According to r2SCAN+rVV10, TlAlTe₂ in C2/m has a formation energy of -0.48 eV per atom.
At the r²SCAN level, K₃CuTe₂O₉ in Cmcm shows a formation energy of -1.24 eV per atom.